Calculated properties

Calculations on Ta$_{5}$Pd$_{2}$ [I4/mmm, #139] with r2SCAN meta-GGA yield a magnetic moment of 0.00 μ_B/atom.
Calculations on Sb$_{2}$S [P2$_{1}$/m, #11] with r2SCAN+D4 yield a magnetic moment of 0.00 μ_B/atom.
Calculations on Ca3TlN [Pm-3m] with r2SCAN+rVV10 yield a magnetic moment of 0.00 μ_B/atom.
Calculations on Th$_{2}$Zr$_{3}$Si$_{4}$ [P4$_{1}$2$_{1}$2, #92] with r2SCAN meta-GGA yield a magnetic moment of 0.00 μ_B/atom.
With HSE06 hybrid DFT, we obtain for Ca$_{2}$AsI [R$\bar{3}$m, #166] a magnetic moment of 0.00 μ_B/atom.
Calculations on Hf$_{6}$N [P$\bar{3}$1m, #162] with r2SCAN+rVV10 yield a magnetic moment of 0.00 μ_B/atom.
Calculations on Ba$_{4}$P$_{2}$O [Cmce, #64] with r2SCAN+rVV10 yield a magnetic moment of 0.00 μ_B/atom.
Calculations on BaIn$_{2}$Te$_{4}$ [Cccm, #66] with r2SCAN+rVV10 yield a magnetic moment of 0.00 μ_B/atom.
Calculations on Zr$_{2}$O [Pbcn, #60] with r2SCAN meta-GGA yield a magnetic moment of 0.00 μ_B/atom.
With r2SCAN meta-GGA, we obtain for InTi$_{5}$N$_{4}$ [P6$_{3}$/mmc, #194] (remark: the magnetic order is undecided) a magnetic moment of 0.05 μ_B/atom.
With r2SCANh, we obtain for Ag$_{40}$AlSb$_{7}$S$_{32}$ [Cm, #8] a magnetic moment of 0.00 μ_B/atom.
With r2SCAN+rVV10, we obtain for UNiSb$_{2}$ [P4/nmm, #129] a magnetic moment of 0.00 μ_B/atom.
With r2SCAN+rVV10, we obtain for α-NaAlO2 [R-3m] a magnetic moment of 0.00 μ_B/atom.
Calculations on Cr$_{3}$GeC [Cmcm, #63] with r2SCAN meta-GGA yield a magnetic moment of 0.00 μ_B/atom.
With r2SCAN+U, we obtain for Ca2CoMoO6 [P21/c] a magnetic moment of 0.00 μ_B/atom.
With r2SCAN meta-GGA, we obtain for zircon-type yttrium chromate(V) a magnetic moment of 0.17 μ_B/atom.